Calculated properties

[DFT-r2SCAN] Zr5CuSb3 (space group P63/mcm), neutral Sb-on-Cu antisite, 36-atom cell: DOS within ~0.4 eV of E_F = 0.500 states/eV per atom